Within PET-OMat-S (machine-learned potential), Se-site Cl (site 1 of 3) in BaYBSe4 (#11) (1 in every 16 substituted) is found to have a substitutional energy of -0.6 eV. Within HSE06, Sn substituting for Ge in ZrPdGe (Pnma) (1 in 8) is found to have a substitutional energy of 0.9 eV. Within r²SCAN, S-site P (site 1 of 3) in Cd5Zn3S3Se5 (#156) (1 in every 9 substituted) is found to have a substitutional energy of 2.3 eV. Within r²SCAN, S substituting for Cl (site 1 of 2) in Na2PbMnCl6 (R3) (1 in 24) is found to have a substitutional energy of 2.5 eV. Cu-site Co in LuCuAs2 (#129) (1 in every 8 substituted) was studied in HSE06, where its substitutional energy equals -0.1 eV. Within vdW-DF2, Sc-site Hf (next to 7 Ga) in Sc4PdGa3 (#25) (1 in every 16 substituted) (remark: doubtful: it includes the strain energy of another functional's geometry) is found to have a substitutional energy of 0.6 eV. Sb-site Mn in Ba2MgSbO6 (#225) (1 in every 4 substituted) was studied in r²SCAN (remark: doubtful: the cells may be in different spin or electronic states, so their differences needn't come from the stated change), where its substitutional energy equals 0.6 eV. Within HSE06, Zn-site Co in Ti2ZnN MAX phase (1 in every 8 substituted) (remark: doubtful) is found to have a substitutional energy of 0.6 eV. Zn-site Hg (site 1 of 2) in Mg2CdZn2O5 (#44) (1 in every 10 substituted) was studied in LDA (remark: doubtful: it includes the strain energy of another functional's geometry), where its substitutional energy equals 2.4 eV. Bi substituting for Co in TiCoGe (P31m) (1 in 9) was studied in SOGGA (remark: doubtful: it includes the strain energy of another functional's geometry), where its substitutional energy equals 3.3 eV. Within r²SCAN, Se-site Te in bismuth oxyselenide (#139) (1 in every 5 substituted) is found to have a substitutional energy of 0.6 eV. Mo substituting for Rh in NbRh (P4/mmm) (1 in 16) was studied in PET-OMat-S (machine-learned potential), where its substitutional energy equals 1.6 eV. Within SOGGA, Al substituting for Ge (site 2 of 3) in ZrNi6Ge6 (P-31m) (1 in 18) (remark: doubtful: it includes the strain energy of another functional's geometry) is found to have a substitutional energy of -0.4 eV. Within SevenNet-0 (machine-learned potential), Ir-site Ni in D019 MoIr3 (1 in every 18 substituted) is found to have a substitutional energy of 0.5 eV. Bi substituting for Sb (site 3 of 4) in In5Ga2Sb7 (I-4m2) (1 in 14) was studied in LDA, where its substitutional energy equals 0.3 eV. Within SevenNet-l3i5 (machine-learned potential), O-site Se (next to 1 Nb and 2 Ru) in RuNbO4 (#113) (1 in every 16 substituted) is found to have a substitutional energy of 3.4 eV. Within HSE06, Sn-site Pb in fluorite-type PtSn2 (1 in every 16 substituted) is found to have a substitutional energy of 0.4 eV. Within SevenNet-l3i5 (machine-learned potential), O-site N (next to 1 Hf and 1 Zr) in Ba3Hf2ZrO9 (#164) (1 in every 18 substituted) is found to have a substitutional energy of 5.2 eV. Bi-site Pb in Pd2BiO4 (#2) (1 in every 4 substituted) was studied in r²SCAN+SOC (remark: doubtful: it includes the strain energy of another functional's geometry), where its substitutional energy equals -0.1 eV. Within r²SCAN+D3(BJ)-ATM, Zn-site Al in MgCdZn2S4 (#121) (1 in every 8 substituted) is found to have a substitutional energy of 1.0 eV. Within optB86b-vdW, Pb-site Bi (next to 6 Te) in Pb3Sn3SeTe5 (#10) (1 in every 6 substituted) (remark: doubtful: it includes the strain energy of another functional's geometry) is found to have a substitutional energy of 0.9 eV. Pb substituting for Sr in Sr2CaInN (P4/mmm) (1 in 16) was studied in vdW-DF2 (remark: doubtful: it includes the strain energy of another functional's geometry), where its substitutional energy equals 1.1 eV. Within r²SCAN, Se-site P (site 1 of 3) in Nb2Mo2S5Se3 (#1) (1 in every 6 substituted) (remark: doubtful: it includes the strain energy of another functional's geometry) is found to have a substitutional energy of 1.5 eV. Within SevenNet-0 (machine-learned potential), La-site Ba in CsRbLa2O4 (#187) (1 in every 8 substituted) is found to have a substitutional energy of 3.6 eV.